First-principles data

(001) monoclinic Lu5Ru2O12 surface (C2/m), half a layer of Ru termination above 2 O, from the bulk band edges; HSE06; surface electron affinity: 5.73 eV
(001) beta-iron selenide surface (P4/nmm), Se termination above 2 Fe, from the bulk band edges; HSE06; surface electron affinity: 3.64 eV
(12-30) hexagonal Sr3V2O3S4 surface (P63), Sr (out of Sr2O) termination above O, S, O (out of OS), S (out of OS), VS, SrO (out of Sr2O) and S, from the bulk band edges; HSE06; surface electron affinity: 2.45 eV